Calculations on one In atom adsorbed on clean p(2×2)-reconstructed Si(100) with asymmetric dimers (prior to any reaction with the substrate) with DFT-PBEsol (remark: the same calculation in r2SCAN+rVV10 missed its lab check) yield an energy required to remove the adatom from the surface to vacuum as a free atom of 2.89 eV.